| Compound | System | Functional | Remark | Result |
|---|---|---|---|---|
| NH2* on Cl-precovered Ru(0001), 5.9 Cl nm⁻² | slab cell with a surface area of 1.02 nm² | r2SCAN+rVV10//rev-vdW-DF2 | the same calculation in rev-vdW-DF2 missed its lab check on clean surfaces | formation energy relative to NH3(g) and H2(g) -0.54 eV; ΔE_ads relative to the clean surface (positive = weaker adsorption) 0.27 eV |
| Cu(P(CH3)3)Cp adsorbed on Al/Cu-terminated η2-CuAl(001) (axes b < c < a) | - | RPBE//rev-vdW-DF2 | the same calculation in rev-vdW-DF2 missed its lab check | formation energy (against Cu(P(CH3)3)Cp(g)) -0.37 eV; formation energy taking Cu(s), CH4(g), PH3(g) and H2(g) as the reference states 8.22 eV |
| interstitial O atom close to the interface between SiO2 and 4H-SiC(1-100) | 5.5 Å into the 4H-SiC from interface 2, bonded to 1 C + 1 Si at charge 0, bonded to 4 Si at charge -2, Fermi level at the VBM of 4H-SiC, against O2 molecules | DFT (r2SCAN) | one site in one model; not checked against measurements | E_form(q = 0) 1.19 eV; E_form(q = -1) 4.16 eV |
| amorphous indium zinc oxide (In:Zn = 2:1 in atomic ratio) with interstitial oxygen | at a site where it rests at charge 0 as a peroxide ion, with O bonded to In at 2.16 Å, In at 2.36 Å, In at 2.43 Å, In at 2.57 Å, and O bonded to In at 2.20 Å, In at 2.31 Å, Fermi level at the conduction band minimum, against ½O2 | DD-PBE0 | a learned potential made the glass; not checked against measurements, and a related check on crystals missed; one site in one model | E_form, charge state -2 -0.84 eV |